[r2SCAN] orthorhombic NbCaO₃, wavelength: 633, thickness: 10: contrast of the reflectance between polarisations at 633 nm = 35 points, mean absorption of a small sphere in water from 400 to 700 nm = 6.6 μm² per μm³, mean absorption of a small sphere in water from 700 to 1350 nm = 44.1 μm² per μm³, mean ε2 of the transitions between bands from 800 to 2500 nm = 3.3
[r2SCAN] monoclinic Al₄Ag₆SrGe₂O₁₂ [C2/m]: contrast of the reflectance between polarisations at 633 nm = 60 points, mean ε2 of the transitions between bands from 800 to 2500 nm = 0.0, mean absorption of a small sphere in water from 700 to 1350 nm = 38.5 μm² per μm³, mean absorption of a small sphere in water from 400 to 700 nm = 4.7 μm² per μm³
[r2SCAN] cubic Sc₄ON₃ [Pm3̄m]: contrast of the reflectance between polarisations at 633 nm = 0 points, mean ε2 of the transitions between bands from 800 to 2500 nm = 3.2, mean absorption of a small sphere in water from 700 to 1350 nm = 34.9 μm² per μm³, mean absorption of a small sphere in water from 400 to 700 nm = 5.4 μm² per μm³
[r2SCAN+rVV10] monoclinic TaHg₂BiO₃F₃ [Pc]: contrast of the reflectance between polarisations at 633 nm = 55 points